Computed values

According to rVV10, monoclinic VPt2S6 in C2/m (at the lattice parameters of SnPt2S6) has a lowest Γ-point phonon frequency excluding acoustic modes (imaginary reported as negative) of -133.0 cm-1.

According to MACE-MPA-0 (machine-learned potential), hexagonal tungsten carbide (+4.5% [0001]/[11-20] shear strain) has a lowest Γ-point phonon frequency excluding acoustic modes (imaginary reported as negative) of 558.0 cm-1.

At the r2SCAN meta-GGA level, hexagonal molybdenum mononitride in P6_3/mmc (biaxially strained by -2.4% in the (11-20) plane) shows a lowest Γ-point phonon frequency excluding acoustic modes (imaginary reported as negative) of 120.5 cm-1.

At the rVV10 level, HfSeTe in P3m1 (at 6 GPa) shows a lowest Γ-point phonon frequency excluding acoustic modes (imaginary reported as negative) of 29.04 cm-1.

At the MACE-MPA-0 (machine-learned potential) level, B35 iron germanide shows a lowest Γ-point phonon frequency excluding acoustic modes (imaginary reported as negative) of 120.3 cm-1.

At the HSE06 hybrid DFT level, A15 V3Pt ([110] axis strained uniaxially by -1.5%) shows a lowest Γ-point phonon frequency excluding acoustic modes (imaginary reported as negative) of 116.5 cm-1.

At the PET-OMAD-S+D3(BJ) (machine-learned potential) level, tetragonal xenon difluoride in I4/mmm (under an applied pressure of 6 GPa) shows a lowest Γ-point phonon frequency excluding acoustic modes (imaginary reported as negative) of 186.4 cm-1.

According to MACE-MPA-0 (machine-learned potential), tetragonal Mg2Ga in P4/nmm has a lowest Γ-point phonon frequency excluding acoustic modes (imaginary reported as negative) of 77.80 cm-1.

At the DFT-LDA level, rhombohedral SnZnTe2 in R3m (under an applied pressure of 1 GPa) shows a lowest Γ-point phonon frequency excluding acoustic modes (imaginary reported as negative) of 35.37 cm-1.

At the HSE06 hybrid DFT level, Na2CaCl4 in C2/m shows a lowest Γ-point phonon frequency excluding acoustic modes (imaginary reported as negative) of 54.41 cm-1.

According to GGA-PBEsol, NaGeSb in P63mc (+2% biaxial strain in the (0001) plane) has a lowest Γ-point phonon frequency excluding acoustic modes (imaginary reported as negative) of 33.31 cm-1.

At the N12 level, rhombohedral LuInTe2 in R3m shows a lowest Γ-point phonon frequency excluding acoustic modes (imaginary reported as negative) of 51.90 cm-1.